Simulation summary

* InGa2Sb3 (space group #8), neutral V_Ga, 30-site supercell: PBE average outward relaxation of the first-neighbor shell around the defect -0.319 angstrom, largest displacement of a host atom 0.346 angstrom
* Th2N2Se (space group #139), neutral V_Th, 25-site supercell: r2SCAN average outward relaxation of the first-neighbor shell around the defect 0.097 angstrom, largest displacement of a host atom 0.182 angstrom
* HfZrGe2O8 (space group #82), neutral Hf_Ge (site 2 of 2), 24-site supercell: PBE average outward relaxation of the first-neighbor shell around the defect 0.174 angstrom, largest displacement of a host atom 0.182 angstrom
* BiScSTe2 (space group #160), neutral V_S (6-fold site), 30-site supercell: PBE+D3(BJ) average outward relaxation of the first-neighbor shell around the defect 0.147 angstrom, largest displacement of a host atom 0.204 angstrom
* A15 Mo3Os, neutral Os_Mo, 32-site supercell: r2SCAN average outward relaxation of the first-neighbor shell around the defect -0.005 angstrom, largest displacement of a host atom 0.034 angstrom
* RuAl2 (space group #139), neutral V_Ru, 27-site supercell: PBE average outward relaxation of the first-neighbor shell around the defect -0.026 angstrom, largest displacement of a host atom 0.070 angstrom
* BiCrO3 (space group R32), neutral Bi vacancy, 30-atom cell: PBE average outward relaxation of the first-neighbor shell around the defect 0.097 angstrom, largest displacement of a host atom 1.309 angstrom
* Si2CGe (space group #156), neutral Ge_C (site 2 of 2), 32-site supercell: PBEsol average outward relaxation of the first-neighbor shell around the defect 0.290 angstrom, largest displacement of a host atom 0.523 angstrom
* tetragonal scheelite bismuth orthovanadate, neutral Bi_V, 24-site supercell: PBEsol average outward relaxation of the first-neighbor shell around the defect 0.269 angstrom, largest displacement of a host atom 0.313 angstrom
* L12 Fe3Pt (space group #221), neutral V_Fe (site 1 of 2), 32-site supercell: PBEsol average outward relaxation of the first-neighbor shell around the defect -0.051 angstrom, largest displacement of a host atom 0.134 angstrom
* Be2GaTi3 (space group #164), neutral Be_Ti (next to 6 Be, 2 Ga and 6 Ti), 36-site supercell: r2SCAN average outward relaxation of the first-neighbor shell around the defect -0.117 angstrom, largest displacement of a host atom 0.300 angstrom
* CdHgSSe (space group #160), neutral S_Se, 28-site supercell: PBE average outward relaxation of the first-neighbor shell around the defect -0.087 angstrom, largest displacement of a host atom 0.100 angstrom
* W4S5Se3 (space group #1), neutral V_W (site 1 of 4), 24-site supercell: PBE+D3(BJ) average outward relaxation of the first-neighbor shell around the defect -0.011 angstrom, largest displacement of a host atom 0.403 angstrom
* PdAu (space group #166), neutral V_Pd, +1% biaxial strain in the (0001) plane (cubic {111}), 32-atom supercell: PBEsol average outward relaxation of the first-neighbor shell around the defect -0.026 angstrom, largest displacement of a host atom 0.051 angstrom
* L11 PtCu (space group #166), neutral V_Pt, 32-site supercell: PBEsol average outward relaxation of the first-neighbor shell around the defect -0.049 angstrom, largest displacement of a host atom 0.056 angstrom
* HfWS2Se2 (space group P3m1), neutral Se vacancy (next to 3 Hf), 24-atom cell: rVV10 average outward relaxation of the first-neighbor shell around the defect 0.231 angstrom, largest displacement of a host atom 0.611 angstrom